Calculated properties

With r²SCAN, we obtain for gadolinium lutetium oxide (GdLu7O12) (#24) a nearest-neighbour Lu–O distance of 2.19 angstrom and a nearest-neighbour Gd–O distance of 2.26 angstrom.
Calculations on intermetallic Sc2Pt3In2 (#12) with r²SCAN yield a real permittivity ε′ at 633 nm of 4.5 and an optical dielectric constant (imaginary part, 633 nm) of 20.